Simulation summary

We ran transition-state theory on rev-vdW-DF2//r2SCAN+rVV10 on the reaction [CH3S]* + HfCl4 → Cl* + [CH3S]HfCl3 at a full inhibitor layer of methanethiol (bound by MeSH + OH* → CH3S* + H2O; 3.3 per nm²) on amorphous HfO2 with 6.7 OH per nm² (1.19 nm² cell, gas at 10 Pa) (remark: not checked against measurements; from a constrained structure, not a true saddle; in the adsorbed product the ligand only bridges to the surface; one patch of a glass that a learned potential made; the constraint may raise the top; the products lie above the transition state; with estimated vibrations) and found that its log10 of the net rate per site in s⁻¹, ignoring competing reactions (150 °C) is 1.2, its log10 of the net rate per site in s⁻¹, ignoring competing reactions (250 °C) is 1.4 and its log10 of the net rate per site in s⁻¹, ignoring competing reactions (350 °C) is 1.1.